DFT results

compound & case & functional & remark & onset of the O K-edge absorption (where the cross-section reaches 0.25 Mb) [eV] & centroid of the O K-edge absorption (over 528 to 548 eV) [eV] & peak energy of the O K-edge absorption (1st of 3 peaks) [eV] & peak energy of the O K-edge absorption (2nd of 3 peaks) [eV] & peak energy of the O K-edge absorption (3rd of 3 peaks) [eV] \\
\hline
amorphous InGaZnO4 (cooled at 3 K/ps) & O atom (neighbours Ga at 1.81 Å (which has 4 O), Ga at 1.84 Å (4 O), Zn at 1.92 Å (4 O)), defect-free, quenched sample 4, 1 eV broadening, energy scale calibrated to ZnO's measured peak & LAK with a full core hole on r2SCAN geometries & such values missed their lab check; a learned potential made the glass & 532.82 & 538.88 & 536.0 & 539.0 & 543.1 \\